First-principles data

the aqueous cleavage of the Si-P bond of SiF3-PH2 (a cluster model of phosphorus-doped silicon) by HF, 3 further explicit waters, etchant at 1 mol/L, associative path by DLPNO-CCSD(T)/CBS//B3LYP-D4 plus ωB97M-V/SMD solvation (remark: this method missed its lab check) → ΔG‡ at 25 °C (maximum rise in G from the reactants or any prior minimum) 43.6 kJ mol⁻¹, log10 of the reaction rate per bond in 1/s from the Eyring equation at 25 °C with 1 M etchant 5.2
adsorbate-free Co(0001), Cl atom (bonded to Zr, and to Co of the surface; one of 2 alike) of intact adsorbed ZrCl4, coverage 1.19 per nm² by PBEsol ΔSCF on r²SCAN+rVV10 geometries (remark: not checked against measurements) → Cl 2p3/2 BE shift (after adding the work function of the surface without adsorbates, reference: Cl attached to Zr in ZrCl₄ vapor) -2.41 eV
diamond cubic Si in Fd-3m, Te on Si's site next to Zn on Si's site, charge +1, spin 1/2, about Cs symmetry, nucleus: Si with 4 Si at 2.35 to 2.36 Å, 3.79 Å from the atom with the most spin, mean of 2 alike by HSE06 (remark: probably depends on the cell's size) → spin density integrated over the atom's Voronoi cell 0.020 electrons, atomic s spin population ρs (PAW sphere) 0.001 electrons, spin-up minus spin-down p occupation in the atom's PAW sphere 0.009 electrons, Nd↑ − Nd↓ in the atom's PAW sphere 0.001 electrons
amorphous InGaZnO4, O atom (bonded to 1 Ga and 3 Zn; 2.88 Å from the defect) at an O vacancy with one H 2.3 Å away (charge +1; as H on metal; the missing O was bonded to 1 In, 1 Ga and 2 Zn; the metals nearest to the vacant site are Ga at 2.0 Å, Zn at 2.2 Å, Zn at 2.4 Å, In at 3.0 Å and Ga at 3.1 Å) by r²SCAN (remark: not checked against measurements; a learned potential made the glass; without the cell's charged background, about 0.2 eV higher per unit of positive charge; with the core hole its sign may differ) → O 1s XPS binding energy shift (initial-state approximation) referenced to the mean of all O sites in the defect-free film 0.98 eV, initial-state O 1s core-level binding energy shift relative to the same atom in the defect-free structure 0.21 eV
θ-TaN(0001), with a full layer of NH in the places of the next N, Cl atom (in ClMoO2; bonded to Mo; accepting 2 H bonds from N) of the adsorbed product of the step N-H* + MoO2Cl2 → N-MoO2Cl* + HCl, coverage 1.12 per nm² by PBEsol ΔSCF on r²SCAN+rVV10 geometries (remark: not checked against measurements; an idealized termination; the program warned about the relaxation's electronic state; the slab is probably too thin, so it may be 0.4 eV off; the product may have lower forms) → Cl 2p3/2 BE shift (after adding the work function of the surface without adsorbates, reference: Cl attached to Mo in MoO₂Cl₂ vapor) -4.54 eV
CuAl in C2/m, (V(Al) + Nᵢ) complex, vacancy on the 4i Al site whose nearest neighbor is Cu at 2.50 Å, cell with β = 125° by LAK + defect scattering theory (remark: not checked against measurements; only metastable, as the same atoms are lower as a pair) → isotropic average of the dilute-limit defect resistivity per at.% 30.2 μΩ cm per at.%
amorphous In-Ga-Zn oxide (In:Ga:Zn = 2:1:3), 13 O atoms (those within 4 Å of the defect) at interstitial H (charge -1; as H on metal; nearest metals Zn at 1.7 Å, Ga at 1.8 Å, In at 2.6 Å, Ga at 3.0 Å and Zn at 3.0 Å) by r²SCAN (remark: not checked against measurements; a learned potential made the glass; usually not the lowest form at this charge; without the cell's charged background, about 0.2 eV higher per unit of positive charge) → average initial-state O 1s BE shift vs. the same atoms in the defect-free cell -0.12 eV
rock-salt PbSe in Fm-3m, Ca(Pb) defect, with the pure elements as reservoirs by rev-vdW-DF2 with HSE06 band edges (remark: not checked against measurements) → ΔHf (EF = E_VBM + Eg/2) -2.98 eV, favoured charge state with the Fermi energy at the middle of the band gap 0.00 e
zinc-blende GaP, (V(P) + Cd(Ga)) complex, charge +1, spin 1/2, about Cs symmetry, nucleus: Ga with 4 P at 2.36 to 2.39 Å, 3.68 Å from the atom with the most spin, mean of 2 alike, the lower in isotropic coupling's size of 2 such by DD-PBE0 on HSE06 geometries (remark: this charge is never the stable one; the isotropic part lacks core polarization) → A_iso(⁶⁹Ga) 15.2 MHz, ⁶⁹Ga anisotropic hyperfine parameter b (A∥ = a + 2b) 1.96 MHz
gas-phase reaction CoCp(CO)2 + Si(OH)(OSiH3)3 → Co(OH)(CO)2 + Si(OSiH3)3(cyclo[CHCHCHCHCH]), second reactant: a molecular model of a lone silanol; surface modeled: silica by PBE0-D3(BJ)//ωB97X-D3(BJ) (remark: not checked against measurements) → enthalpy of reaction at 298 K 215.6 kJ mol⁻¹
a-GaZnO (Ga:Zn = 1:2), O atom (bonded to 2 Ga and 1 Zn at 1.83 to 1.98 Å), defect-free, quenched sample 4 by LAK on r²SCAN geometries (remark: such values missed their lab check; a learned potential made the glass) → ¹⁷O NMR quadrupolar coupling parameter C_Q 5.35 MHz
a-GaZnO (Ga:Zn = 2:1), O atom (bonded to 1 Ga and 3 Zn; 3.05 Å from the defect) at interstitial H (charge +1; as a hydroxyl; nearest metals Ga at 2.3 Å, Zn at 2.6 Å, Zn at 2.6 Å, Ga at 3.0 Å and Zn at 3.3 Å) by r²SCAN (remark: such values missed their lab check; a learned potential made the glass) → ¹⁷O NMR quadrupolar coupling parameter C_Q -1.18 MHz, EFG asymmetry parameter η 0.89
O vacancy with 2 H atoms added near the interface between GeO₂ and Ge(001), 0.4 Å into the amorphous GeO2 from interface 1 by r²SCAN (remark: one site in one model; not checked against measurements) → energy of the passivation reaction with respect to free H₂ molecules, for a Fermi level at the center of the Ge bandgap (negative values exothermic) -0.69 eV
α-Al2O3 in R-3c, Si on Al's site next to Si on Al's site, charge +1, spin 1/2, about C1 symmetry by r²SCAN on HSE06 geometries (remark: this charge is never the stable one) → net spin magnetization summed over all Al sites 0.03 electrons, net spin magnetization summed over all O sites 0.44 electrons, net spin magnetization summed over all Si sites 0.53 electrons
amorphous In-Ga-Zn oxide (In:Ga:Zn = 1:3:6), O atom (bonded to 1 In and 3 Zn at 1.93 to 2.19 Å), defect-free, quenched sample 8 by LAK on r²SCAN geometries (remark: such values missed their lab check; a learned potential made the glass) → ¹⁷O NMR quadrupolar coupling parameter C_Q 1.67 MHz
fully strained Si₀.₅Ge₀.₅ on Si(001), Ge atom (bonded to 4 Si at 2.39 to 2.40 Å; 3.8 Å from the defect's centre; 0.7 Å into the Si0.5Ge0.5 from the interface) at a Si vacancy (charge -1; spin moment 1 μB; 3.5 Å into the Si0.5Ge0.5 from the interface) in a stack by r²SCAN ΔSCF on HSE06 geometries (remark: atoms' shifts narrowly missed their lab check; one small model of the interface; the mean of any spin-split line) → shift in the germanium 2p core-electron binding energy from its mean inside the pristine Si₀.₅Ge₀.₅ -0.39 eV
bixbyite In2O3 in Ia-3, Ru on In's site, charge +1, spin 1, on the In site with 6 O at a mean 2.18 Å, about Ci symmetry, nucleus: In with 6 O at 2.11 to 2.22 Å, 3.83 Å from the atom with the most spin, mean of 2 alike by HSE06 → quadrupolar coupling constant CQ of ¹¹⁵In -141 MHz, EFG asymmetry parameter η 0.32, spin density integrated over the atom's Voronoi cell 0.003 electrons, atomic s spin population ρs (PAW sphere) 0.001 electrons, spin-up minus spin-down p occupation in the atom's PAW sphere 0.001 electrons, Nd↑ − Nd↓ in the atom's PAW sphere 0.001 electrons
reaction Cu(dmap)2(a) → Cu(CH₃N(CH₃)CH₂CH(CH₂)O)(dmap)(a) + H(a) on Al-terminated θ-CuAl₂(001) predosed with 2.7 CH₃CH(CH₂)CH₃ per nm², 1.83 nm² cell, dmap: 1-dimethylamino-2-propoxide by harmonic transition-state theory on r²SCAN+rVV10//rev-vdW-DF2 (remark: the same calculation in rev-vdW-DF2 missed its lab check on clean surfaces' barriers; the surface itself rearranges; the layer rearranges into a higher form than its reference, and a lower one may exist; the search may have missed a lower arrangement of the layer; may be too fast, as any rise to the separated fragments isn't counted) → lg(k_fwd/s⁻¹) at 200 °C -7.3, lg(k_fwd/s⁻¹) at 300 °C -3.8, lg(k_fwd/s⁻¹) at 400 °C -1.3
wurtzite GaN in P6₃mc, (V(Ga) + Mg(Ga)) complex, net spin 1 μB at charge +1 and 0 μB at charge 0 by HSE06 (remark: such barriers missed their lab check, and real ones can be far lower) → classical activation energy for electron capture at charge +1, from the CC diagram 0.78 eV, Marcus electron-capture barrier, q = +1 0.96 eV
clean wurtzite ZnO(10-10), ordered monolayer of the carboxylic acid C19H38O2 (R-COOH → RCOO* + H*, R = octadecyl, H* on a surface anion) by r²SCAN+rVV10 on rev-vdW-DF2 geometries (remark: not checked against measurements; a small difference, which magnifies errors) → grafting energy per additional molecule between grafting densities of 2.98 and 3.98 nm⁻² (negative = favourable) -3.1 eV, grafting energy per additional molecule between grafting densities of 3.98 and 4.47 nm⁻² (negative = favourable) -2.6 eV
the reaction Al(CH3)3* → Al(CH3)2* + CH3* on Al/Co-terminated CoAl(110) precovered with 6.6 Cl per nm², 0.91 nm² cell by harmonic transition-state theory on RPBE//rev-vdW-DF2 (remark: the saddle has no imaginary mode on a rigid slab; the layer rearranges into a higher form than its reference, and a lower one may exist; DFT didn't follow the whole path; the reactant is unbound in this method, so this means little) → lg(k_fwd/s⁻¹) at 200 °C -1.9, lg(k_fwd/s⁻¹) at 300 °C 0.3, lg(k_fwd/s⁻¹) at 400 °C 1.8
Cl-doped amorphous In-Ga-O (one Cl_O, In:Ga = 1:2) by r²SCAN (remark: a learned potential made the glass; not checked against measurements) → standard deviation over sites of the Fermi level, counted upwards from the conduction band minimum, at which the ion takes two electrons and parts into a neutral O vacancy and a distant ion (charge +1) 0.38 eV
Si₀.₇₅Ge₀.₂₅(110)/SiO₂ interface with Si₀.₇₅Ge₀.₂₅ pseudomorphically strained to Si, Si dangling bond (backed by three Si, a centre of the Pb family) near the interface, 0.7 Å into the Si0.75Ge0.25 from interface 2, total charge 0, reaction: Si-H + H′2 → Si-H′ + HH′ by RPBE (remark: one path at one site in one model; the same calculation in HSE06 missed its lab check) → initial state (IS) energy with the noninteracting neutral passivated defect and H₂ gas molecule as the reference 1.02 eV, transition-state energy ETS referenced to the isolated neutral passivated dangling bond and H₂(g) 3.23 eV, energy of the final configuration relative to an isolated uncharged passivated centre and one H₂ molecule in vacuum 1.02 eV
diamond (C), Ga(C) defect, charge +1, spin 1, about C3v symmetry, nucleus: Ga with 4 C at 1.76 to 1.82 Å, part of the defect, 1.82 Å from the atom with the most spin by DD-PBE0 on HSE06 geometries (remark: probably depends on the cell's size) → ⁶⁹Ga quadrupole coupling constant -69.1 MHz, spin density integrated over the atom's Voronoi cell 0.131 electrons